Simulation summary

An ultrathin sheet of HfS6SnZr (R3, no. 146) (number of layers: 2) was studied in r2SCAN+D3(BJ), where its ionization potential (IP) equals 6.95 eV.